Computed values

r2SCAN-D4//ωB97X-D3(BJ) gives the gas-phase dissociation NCO → CN + O (parent molecule: the neutral radical of the isocyanato ligand) (remark: not checked against measurements) a bond dissociation energy (BDE) at 0 K of 6.22 eV.
PBE0-D3(BJ)//ωB97X-D3(BJ) gives the gas-phase dissociation Cu(acac)(PH3) → Cu(acac) + PH3 (acac: acetylacetonato) (remark: not checked against measurements) a bond dissociation energy (BDE) at 0 K of 1.43 eV.